[PBEsol] CGa6Ta10 (P-31m, trigonal), Si dopant on a Ga site, 1-in-12 replacement: substitution energy = -1.00 eV
[HSE06] Co2RuSc3Sn3(10-10) surface (P-62m, hexagonal), 19.2 Å thick film (remark: doubtful: it includes the strain energy of another functional's geometry): surface formation energy = 1.28 J/m²
[HSE06] CdK2SiTe4, (100)-oriented film, film thickness ~13 Å, plane indexed on the ordered lattice, S replacing the outermost Te atoms: conduction band minimum below the vacuum level = 3.18 eV
[rVV10] AsSn (R3m, rhombohedral), two-dimensional (2D) nanosheet, 1 monolayer: cleaving energy = 0.43 J/m²
[vdW-DF2] epsilon-Mn4N: electronic DOS in a window of about ±0.4 eV centered on the Fermi energy = 1.492 states/eV per atom, electron spin polarization in an energy window around E_F = 22.46 %, maximum site-projected spin moment = 3.355 μ_B [experimental value: ordered moment = 3.9 μB (for Mn, corner Mn site)]
[r2SCAN+rVV10+SOC] Mo3Ta3W2 (R-3m, rhombohedral), Nb dopant on a Ta site, 1-in-12 replacement: substitution energy = 0.17 eV
[BEEF-vdW] 6R-S2Ta, N dopant on a S site (site 1 of 4), 1-in-16 replacement (remark: doubtful: the cells may differ in a second way, such as a distortion that only some of them made, so their differences needn't come from the stated change): electronic DOS in a window of about ±0.4 eV centered on the Fermi energy = 0.497 states/eV per atom
[r2SCAN] Sc3As2Te (C2/m): calculated bandgap = 0.00 eV
[PBEsol+DMFT] beta-Cr2N (P-31m): largest screened d-shell local moment in the paramagnetic phase = 0.465 μ_B, max. instantaneous d moment = 2.061 μ_B, mass enhancement m*/m = 1.543
[HSE06] GeO4Sr2(010) surface (Fddd, orthorhombic), 7.8 Å thick film: calculated bandgap = 3.94 eV
[r2SCAN] stannite-type Cu2GeSe4Zn, Sn dopant on a Se site, 1-in-16 replacement: substitution energy = 2.14 eV
[HSE06] Al2Te3 (I4_1md, tetragonal), Si dopant on an Al site, 1-in-12 replacement (remark: doubtful: a hybrid seldom loses a moment, so this one has probably kept a false state from its start): calculated max. energy gap near E_F = 1.217 eV, calculated E_LUMO − E_HOMO = 0.000 eV, total spin magnetic moment of the cell = 0.000 μ_B, maximum site-projected spin moment = 0.000 μ_B [experimental value: undoped Al2Te3 (phase not stated): band gap = 2.4 eV]